Computed values

At the DFT-r2SCAN level, LaNiGa3 (100) [I-4m2, tetragonal] (film 4.2 angstroms in thickness) shows an electron work function of 4.03 eV.

According to HISS, a (001) film of LaPdIn2 (about 11 Å thick, with Zn for the outermost In) has an electron work function of 3.87 eV.

According to DFT-PBEsol, inverse trirutile Cr2WO6 (100) (film 4.6 angstroms in thickness) (remark: not the ground state) has an electron work function of 5.18 eV.

According to DFT-HSE06, MgNiSi (100) [P4/nmm, tetragonal] (film 9.6 angstroms in thickness) has an electron work function of 4.32 eV.

At the DFT-HSE06 level, CrP4 (001) [C2/c, monoclinic] (film 7.9 angstroms in thickness) (remark: doubtful) shows an electron work function of 5.15 eV.

According to vdW-DF-cx, Pd3Ag (111) [Pm-3m, cubic] (film 11.3 angstroms in thickness) has an electron work function of 5.18 eV.

According to BLYP, RhPdZnAl (110) [P4mm, tetragonal] (film 10.7 angstroms in thickness) has an electron work function of 4.25 eV.

According to DFT-r2SCAN, the (001) surface of UB2C [Pmma] (12.2 Å film) has an electron work function of 4.45 eV.

According to DFT (LDA), ScCoFeGe2 (100) [I-4m2, tetragonal] (film 5.8 angstroms in thickness) has an electron work function of 4.26 eV.

At the DFT-HSE06 level, I-site S in a sheet of LaPtI (1 in every 8 substituted) (remark: doubtful) shows an electron work function of 4.85 eV.

According to DFT-PBEsol, La2AgSi (010) [P2_1/m, monoclinic] (film 4.4 angstroms in thickness) has an electron work function of 2.54 eV.

According to HSE12s, CaAuAs (11-20) [P-6m2, hexagonal] (film 6.5 angstroms in thickness) (remark: doubtful) has an electron work function of 3.85 eV.

According to DFT (LDA), ZrCuSn (010) [Pnma, orthorhombic] (film 4.3 angstroms in thickness) has an electron work function of 4.28 eV.

According to DFT-r2SCAN, WPt2Ni (100) [I4/mmm, tetragonal] (film 5.7 angstroms in thickness) has an electron work function of 5.33 eV.

At the DFT-r2SCAN level, a (110)-oriented film of Ba3Ga2 (≈12-Å-thick layer) shows an electron work function of 2.25 eV.

At the MS-PBEl level, Ba4Ag2N (010) [P2_1/m, monoclinic] (film 7.7 angstroms in thickness) (remark: doubtful: the cells may differ in a second way, such as a distortion that only some of them made, so their differences needn't come from the stated change) shows an electron work function of 2.15 eV.